pair of neutral Xe and Ta atoms in vacuum, lowest electronic state found, relative to the separate atoms by scalar-relativistic Hartree-Fock (remark: not checked against measurements; lacks spin-orbit coupling, which matters here) → interatomic potential at 1.2 Å 147.4 eV, interatomic potential at 1.3 Å 102.0 eV, interatomic potential at 1.4 Å 70.67 eV, interatomic potential at 1.5 Å 49.49 eV, interatomic potential at 1.6 Å 34.85 eV, interatomic potential at 1.8 Å 17.43 eV
an isolated pair of neutral Zn and Rh atoms, lowest electronic state found, relative to the separate atoms by scalar-relativistic Hartree-Fock (remark: not checked against measurements) → interatomic potential at 2.2 Å 0.813 eV
pair of neutral Mg and Hg atoms in vacuum, lowest electronic state found, relative to the separate atoms by scalar-relativistic LDA (remark: not checked against measurements) → interatomic potential at 0.6 Å 795.1 eV, interatomic potential at 0.7 Å 472.2 eV, interatomic potential at 0.8 Å 295.0 eV, interatomic potential at 0.9 Å 189.9 eV, interatomic potential at 1 Å 123.0 eV, interatomic potential at 1.1 Å 80.06 eV
an isolated pair of neutral K and Ti atoms, lowest electronic state found, relative to the separate atoms by scalar-relativistic ωB97M-V (remark: not checked against measurements) → interatomic potential at 0.5 Å 887.9 eV, interatomic potential at 0.6 Å 531.7 eV, interatomic potential at 0.7 Å 324.7 eV, interatomic potential at 0.8 Å 196.7 eV, interatomic potential at 0.9 Å 124.2 eV, interatomic potential at 1 Å 84.01 eV
an isolated pair of neutral Tc atoms, lowest electronic state found, relative to the separate atoms by scalar-relativistic CCSD(T) (remark: not checked against measurements) → interatomic potential at 1 Å 179.2 eV, interatomic potential at 1.1 Å 105.9 eV, interatomic potential at 1.2 Å 61.50 eV, interatomic potential at 1.3 Å 34.54 eV, interatomic potential at 1.4 Å 17.91 eV, interatomic potential at 1.6 Å 2.176 eV
pair of neutral Sn and Hg atoms in vacuum, lowest electronic state found, relative to the separate atoms by scalar-relativistic ωB97M-V (remark: not checked against measurements) → interatomic potential at 2.6 Å -0.268 eV
pair of neutral K and Y atoms in vacuum, lowest electronic state found, relative to the separate atoms by scalar-relativistic LDA (remark: not checked against measurements) → interatomic potential at 0.25 Å 8027.7 eV, interatomic potential at 0.3 Å 5269.4 eV, interatomic potential at 0.35 Å 3671.5 eV, interatomic potential at 0.4 Å 2586.8 eV, interatomic potential at 0.45 Å 1833.8 eV, interatomic potential at 0.5 Å 1340.5 eV
pair of neutral Cr and Sb atoms in vacuum, lowest electronic state found, relative to the separate atoms by scalar-relativistic Hartree-Fock (remark: not checked against measurements) → interatomic potential at 1.3 Å 52.28 eV, interatomic potential at 1.4 Å 35.26 eV, interatomic potential at 1.5 Å 24.15 eV, interatomic potential at 1.6 Å 16.76 eV, interatomic potential at 1.8 Å 8.102 eV, interatomic potential at 2 Å 3.632 eV
pair of neutral Tc and Ba atoms in vacuum, lowest electronic state found, relative to the separate atoms by scalar-relativistic CCSD(T) (remark: not checked against measurements) → interatomic potential at 0.9 Å 421.7 eV, interatomic potential at 1 Å 271.4 eV, interatomic potential at 1.1 Å 173.7 eV, interatomic potential at 1.2 Å 112.0 eV, interatomic potential at 1.3 Å 72.02 eV, interatomic potential at 1.4 Å 45.55 eV
pair of neutral F and Se atoms in vacuum, lowest electronic state found, relative to the separate atoms by scalar-relativistic ωB97M-V (remark: not checked against measurements) → interatomic potential at 0.15 Å 10197.1 eV, interatomic potential at 0.2 Å 5878.7 eV, interatomic potential at 0.25 Å 3777.1 eV, interatomic potential at 0.3 Å 2491.1 eV, interatomic potential at 0.35 Å 1689.3 eV, interatomic potential at 0.4 Å 1180.8 eV
pair of neutral He and Kr atoms in vacuum, lowest electronic state found, relative to the separate atoms by scalar-relativistic Hartree-Fock (remark: the same calculation in r2SCAN missed its lab check on noble gases' repulsion below 80 eV) → interatomic potential at 0.7 Å 73.91 eV, interatomic potential at 0.8 Å 49.35 eV, interatomic potential at 0.9 Å 35.19 eV, interatomic potential at 1 Å 26.24 eV, interatomic potential at 1.1 Å 19.59 eV, interatomic potential at 1.2 Å 14.62 eV
an isolated pair of neutral Kr and Pd atoms, lowest electronic state found, relative to the separate atoms by scalar-relativistic PBE0 (remark: not checked against measurements) → interatomic potential at 2.2 Å 0.253 eV, interatomic potential at 2.4 Å -0.107 eV
pair of neutral Zn and Te atoms in vacuum, lowest electronic state found, relative to the separate atoms by scalar-relativistic CCSD(T) (remark: not checked against measurements) → interatomic potential at 0.7 Å 739.4 eV, interatomic potential at 0.8 Å 451.4 eV, interatomic potential at 0.9 Å 273.9 eV, interatomic potential at 1 Å 166.6 eV, interatomic potential at 1.1 Å 102.9 eV, interatomic potential at 1.2 Å 64.72 eV
an isolated pair of neutral Tc and W atoms, lowest electronic state found, relative to the separate atoms by scalar-relativistic PBE0 (remark: not checked against measurements; lacks spin-orbit coupling, which matters here) → interatomic potential at 1.8 Å -2.122 eV, interatomic potential at 2 Å -3.300 eV
pair of neutral C and Mn atoms in vacuum, lowest electronic state found, relative to the separate atoms by scalar-relativistic Hartree-Fock (remark: not checked against measurements) → interatomic potential at 1.4 Å 3.314 eV
pair of neutral Ne and Ti atoms in vacuum, lowest electronic state found, relative to the separate atoms by scalar-relativistic CCSD(T) (remark: not checked against measurements) → interatomic potential at 0.125 Å 10905.2 eV, interatomic potential at 0.15 Å 7949.8 eV, interatomic potential at 0.2 Å 4573.1 eV, interatomic potential at 0.25 Å 2850.5 eV, interatomic potential at 0.3 Å 1906.2 eV, interatomic potential at 0.35 Å 1350.4 eV
pair of neutral La and Bi atoms in vacuum, lowest electronic state found, relative to the separate atoms by scalar-relativistic LDA (remark: not checked against measurements; lacks spin-orbit coupling, which matters here) → interatomic potential at 1.2 Å 170.8 eV, interatomic potential at 1.3 Å 116.9 eV, interatomic potential at 1.4 Å 80.91 eV, interatomic potential at 1.5 Å 56.06 eV, interatomic potential at 1.6 Å 38.54 eV, interatomic potential at 1.8 Å 17.22 eV
system of two uncharged Si atoms in free space, lowest electronic state found, relative to the separate atoms by scalar-relativistic LDA (remark: not checked against measurements) → interatomic potential at 0.4 Å 949.7 eV, interatomic potential at 0.45 Å 734.8 eV, interatomic potential at 0.5 Å 546.5 eV, interatomic potential at 0.6 Å 306.3 eV, interatomic potential at 0.7 Å 181.4 eV, interatomic potential at 0.8 Å 113.3 eV
pair of neutral Ba and Bi atoms in vacuum, lowest electronic state found, relative to the separate atoms by scalar-relativistic Hartree-Fock (remark: not checked against measurements; lacks spin-orbit coupling, which matters here) → interatomic potential at 2 Å 12.82 eV, interatomic potential at 2.2 Å 6.680 eV, interatomic potential at 2.4 Å 3.330 eV, interatomic potential at 2.6 Å 1.649 eV, interatomic potential at 2.8 Å 0.631 eV
an isolated pair of neutral As and Zr atoms, lowest electronic state found, relative to the separate atoms by scalar-relativistic PBE0 (remark: not checked against measurements) → interatomic potential at 1.3 Å 44.27 eV, interatomic potential at 1.4 Å 28.82 eV, interatomic potential at 1.5 Å 17.95 eV, interatomic potential at 1.6 Å 10.59 eV, interatomic potential at 1.8 Å 1.799 eV, interatomic potential at 2 Å -2.038 eV
pair of neutral H and Cu atoms in vacuum, lowest electronic state found, relative to the separate atoms by scalar-relativistic MP2 (remark: not checked against measurements) → interatomic potential at 1.2 Å -2.170 eV
pair of neutral Kr and W atoms in vacuum, lowest electronic state found, relative to the separate atoms by scalar-relativistic MP2 (remark: not checked against measurements; lacks spin-orbit coupling, which matters here) → interatomic potential at 1.8 Å 8.297 eV, interatomic potential at 2 Å 3.976 eV, interatomic potential at 2.2 Å 2.025 eV, interatomic potential at 2.4 Å 0.954 eV, interatomic potential at 2.6 Å 0.456 eV, interatomic potential at 2.8 Å 0.211 eV
pair of neutral Al and Y atoms in vacuum, lowest electronic state found, relative to the separate atoms by scalar-relativistic Hartree-Fock (remark: not checked against measurements) → interatomic potential at 0.2 Å 9543.7 eV, interatomic potential at 0.25 Å 5905.9 eV, interatomic potential at 0.3 Å 3847.0 eV, interatomic potential at 0.35 Å 2638.2 eV, interatomic potential at 0.4 Å 1894.3 eV, interatomic potential at 0.45 Å 1405.5 eV
pair of neutral Fe and Pb atoms in vacuum, lowest electronic state found, relative to the separate atoms by scalar-relativistic r2SCAN (remark: not checked against measurements; lacks spin-orbit coupling, which matters here) → interatomic potential at 1 Å 189.5 eV, interatomic potential at 1.1 Å 123.6 eV, interatomic potential at 1.2 Å 80.97 eV, interatomic potential at 1.3 Å 52.63 eV, interatomic potential at 1.4 Å 34.25 eV, interatomic potential at 1.5 Å 21.64 eV
pair of neutral S and W atoms in vacuum, lowest electronic state found, relative to the separate atoms by scalar-relativistic PBE0 (remark: not checked against measurements) → interatomic potential at 0.6 Å 891.9 eV, interatomic potential at 0.7 Å 526.6 eV, interatomic potential at 0.8 Å 323.1 eV
pair of neutral Ag and Bi atoms in vacuum, lowest electronic state found, relative to the separate atoms by scalar-relativistic PBE0 (remark: not checked against measurements) → interatomic potential at 0.4 Å 8578.7 eV, interatomic potential at 0.45 Å 6006.6 eV, interatomic potential at 0.5 Å 4352.6 eV, interatomic potential at 0.6 Å 2453.0 eV, interatomic potential at 0.7 Å 1424.4 eV, interatomic potential at 0.8 Å 848.4 eV
pair of neutral Mg and Sb atoms in vacuum, lowest electronic state found, relative to the separate atoms by scalar-relativistic CCSD(T) (remark: not checked against measurements) → interatomic potential at 0.2 Å 10869.2 eV, interatomic potential at 0.25 Å 6697.8 eV, interatomic potential at 0.3 Å 4449.9 eV, interatomic potential at 0.35 Å 3106.2 eV, interatomic potential at 0.45 Å 1587.1 eV, interatomic potential at 0.5 Å 1170.0 eV
pair of neutral Ne and S atoms in vacuum, lowest electronic state found, relative to the separate atoms by scalar-relativistic PBE0 (remark: not checked against measurements) → interatomic potential at 1.4 Å 6.225 eV, interatomic potential at 1.5 Å 4.512 eV, interatomic potential at 1.6 Å 3.430 eV, interatomic potential at 1.8 Å 2.333 eV, interatomic potential at 2 Å 1.209 eV, interatomic potential at 2.2 Å 0.586 eV
pair of neutral S and Re atoms in vacuum, lowest electronic state found, relative to the separate atoms by scalar-relativistic LDA (remark: not checked against measurements; lacks spin-orbit coupling, which matters here) → interatomic potential at 1 Å 121.1 eV, interatomic potential at 1.1 Å 74.55 eV, interatomic potential at 1.2 Å 45.98 eV, interatomic potential at 1.3 Å 26.45 eV, interatomic potential at 1.4 Å 13.93 eV, interatomic potential at 1.5 Å 5.903 eV
an isolated pair of neutral Zn and Ir atoms, lowest electronic state found, relative to the separate atoms by scalar-relativistic Hartree-Fock (remark: not checked against measurements; lacks spin-orbit coupling, which matters here) → interatomic potential at 1 Å 171.0 eV, interatomic potential at 1.1 Å 108.3 eV, interatomic potential at 1.2 Å 69.77 eV, interatomic potential at 1.3 Å 45.85 eV, interatomic potential at 1.4 Å 30.43 eV, interatomic potential at 1.5 Å 20.18 eV
an isolated pair of neutral H and Bi atoms, lowest electronic state found, relative to the separate atoms by scalar-relativistic r2SCAN (remark: not checked against measurements; lacks spin-orbit coupling, which matters here) → interatomic potential at 0.5 Å 151.5 eV, interatomic potential at 0.6 Å 87.24 eV, interatomic potential at 0.7 Å 52.62 eV, interatomic potential at 0.8 Å 32.40 eV, interatomic potential at 0.9 Å 19.81 eV, interatomic potential at 1 Å 11.69 eV
pair of neutral B and Zn atoms in vacuum, lowest electronic state found, relative to the separate atoms by scalar-relativistic Hartree-Fock (remark: not checked against measurements) → interatomic potential at 0.1 Å 10547.1 eV, interatomic potential at 0.125 Å 7329.6 eV, interatomic potential at 0.15 Å 5314.2 eV, interatomic potential at 0.2 Å 3017.6 eV, interatomic potential at 0.25 Å 1855.4 eV, interatomic potential at 0.3 Å 1221.8 eV